Computed values

CuAl₂ (I4/mcm, tetragonal), Cl-O complex (off-center substitutional Cl at the Al site, interstitial O), θ phase structure, 96-site supercell, 2.93 Å apart, sharing 2 host neighbours, Cl beside 3 Al and 2 Cu, O beside 4 Al / r²SCAN / d_min(O-Al): 1.89 Å